First-principles data

hydroxylated (101) face of α-cristobalite SiO2 with 4.9 OH nm⁻² present as single silanols, band of the Si-O stretch of O bonded to Hf and Si (mixed with the Hf-O stretch of O bonded to Hf and Si; one mode per cell) at the reacting site before the step O-HfCl3* + MeOH → O-HfCl2(OMe)* + HCl (earlier: HfCl4 binds at O-H and loses Cl as HCl), in-plane cell area of 1.6 nm² by r2SCAN+rVV10 (remark: such values missed their lab check in r2SCAN+rVV10) → harmonic wavenumber 1029 cm-1, harmonic band position after H → D exchange 1031 cm-1